{"formula": "otherwise clean GaAs(001)-c(4×4)β", "case": "reaction C2H5* → C2H5(g) (desorption of a radical) at a surface As atom, a neighbouring As bears nothing, the dimer is the middle one of its block, 1.28 nm² cell", "xc": "rev-vdW-DF2//r²SCAN+rVV10", "remark": "not checked against measurements", "ΔE_des [eV]": 1.32}
{"formula": "the gas-phase dissociation AgS⁻ → Ag + S⁻", "xc": "ωB97M-V//ωB97X-D3(BJ)", "remark": "not checked against measurements", "D(0 K) [eV]": 2.08}
{"formula": "monoclinic ZrO2", "sg": "P21/c", "case": "interstitial Fe", "xc": "DD-RSH-CAM", "remark": "a lower state may be missing; a further charge may be stable; this method missed its lab check", "upper limit of the stable charge-state range [e]": 4, "minimum stable charge state [e]": -2}
{"formula": "gas-phase reaction WCl3(NH2)3 → WCl2(NH2)3 + Cl", "xc": "ωB97M(2)//PBE0-D3(BJ)", "bond dissociation enthalpy (BDE) at 298 K [kJ mol⁻¹]": 235.3}